[HISS] Fe3 Zn1 (space group Pm-3m): volume per atom = 13.0 Å³ per atom
[vdW-DF] Bi1 Cl6 Ga1 (space group P312) (remark: without LO-TO splitting): top zone-centre optical mode = 257 cm⁻¹
[PBEsol] Pb4SSe2Te (space group R3m), -1.5% biaxial strain in the (11-20) plane: strain energy Es = 4.120 meV/atom, average of the two in-plane principal stresses (tension taken as positive) = -1.564 GPa
[PBEsol] NaBaAs (space group F-43m): K0 = 28 GPa
[r2SCAN+D3(BJ)] Se4 Sn3 Te2 (space group P3m1), at 3 gigapascals: volume per atom = 26.1 Å³ per atom
[r²SCAN] Ag2 Ba1 Te2 (space group I4/mmm) (remark: without LO-TO splitting): top zone-centre optical mode = 127 cm⁻¹
[HSE06] Ga1 N1 Y3 (space group Pm-3m), uniaxial strain ε = +1.6% along [001]: calculated energy band gap = 0.00 eV
[rVV10] Au1 Co2 Hf1 (space group P4/mmm): magnetic moment per atom = 0.22 Bohr magnetons per atom
[LDA] Ag1 Al2 Co2 (space group C2/m): D(E) averaged from about 0.4 eV below to about 0.4 eV above EF = 0.860 states/eV per atom, spin polarization P close to the Fermi level = -43.10 %, max. atomic spin moment ms = 1.105 μ_B
[PBE0-1/3] cubic BN, uniaxial strain ε = -1.5% along [111]: calculated energy band gap = 7.21 eV [measured: unstrained BN (zincblende, F-43m): band gap = 6.4 eV (300 K)]
[HSE06] Ag1 Ca6 Pt1 (space group Amm2): softest optical mode frequency at q = 0 (negative if unstable) = 53.43 cm⁻¹
[PBEsol] Ga4BP4Sb (space group R3m), at 9 GPa (remark: without LO-TO splitting): top zone-centre optical mode = 578 cm⁻¹
[HSE06] Cu2 Ga3 In1 O6 (space group C2/m): volume per atom = 11.8 Å³ per atom
[MACE-MPA-0 (machine-learned potential)] Mn1 O3 Si1 (space group R-3), (0001) in-plane biaxial strain of +1.6%, no out-of-plane cell relaxation: strain energy Es = 7.946 meV/atom, average of the two in-plane principal stresses (tension taken as positive) = 7.790 GPa
[r2SCAN+D3(BJ)] Se2 Te1 (space group C2/m), uniaxial strain ε = +2% along [001]: strain energy Es = 1.306 meV/atom, uniaxial stress (+ tensile, − compressive) = 0.789 GPa
[PBEsol] Na1 S1 (space group P-1): static k value = 7.0
[RPA@r2SCAN] Al2 Ni1 Pt1 (space group Fm-3m): ΔHf = -0.81 eV per atom
[r²SCAN] Ag4 O3 S3 (space group P1), -1% (100) biaxial strain: calculated energy band gap = 0.30 eV
[DD-r2SCANH] 10H-SiC (space group P3m1), +1% (10-10) biaxial strain: calculated Eg (direct) = 4.441 eV [measured: unstrained SiC (3C, F-43m): smallest direct gap = 6.0 eV (298 K)]
[HSE06] Al2 Ga2 P3 Sb1 (space group Cm): ω_max(Γ) of the simulation cell = 449.7 cm⁻¹
[r²SCAN] Al1 Ba1 Pd2 (space group Pmmn): λ = 0.238, 300 K electron mean free path = 13.09 nm
[PBEsol] Ga1 K1 Mg2 O4 (space group I-42m): volume per atom = 13.0 Å³ per atom
[PBEsol] Mg2 Si1 Zn1 (space group Amm2): Poisson's ratio (Voigt–Reuss–Hill average) = 0.266, longitudinal sound speed in the polycrystalline material = 5.675 km s⁻¹, transverse elastic wave velocity in the polycrystal = 3.204 km s⁻¹, elastic Debye temperature θD = 401.1 K
[r²SCAN] Sn4Ge7C (space group P3m1): ΔHf = 0.39 eV per atom